Calculations on CsNaLi$_2$Sn$_2$S$_4$ (Cm, no. 8) with MACE-MPA-0 (machine-learned potential) yield a softest optical mode frequency at q = 0 (negative if unstable) of 24.02 cm^-1. Calculations on Zr$_3$CoPtNiAl$_3$ (P$\bar{6}$, no. 174) with DFT (PBEsol) yield a softest optical mode frequency at q = 0 (negative if unstable) of 120.0 cm^-1.